First-principles data

Compound; Space group; Method; Calculated lowest direct band-gap energy E_dir [eV]
tetragonal Mg5Se2Te3; I-4m2; DFT (LDA); 1.976